First-principles data

With HSE, we obtain for an Os_Si center in 4H-silicon carbide [P6₃mc] (4H polytype, charge -1, spin 1/2, on the hexagonal site of Si, about Cs symmetry, nucleus: C with 3 Si at 1.85 to 1.88 Å and 1 Os at 2.00 Å, 2.0 Å from the atom with the most spin, mean of 2 alike) an A(¹³C) principal value (smallest in magnitude) of -3.63 MHz, a middle principal component of the carbon-13 HFC tensor (ordered by magnitude) of -11.8 MHz, a ¹³C hyperfine tensor eigenvalue with the largest absolute value of -12.5 MHz and a core spin-polarisation contribution to the ¹³C Fermi contact term of -1.16 MHz.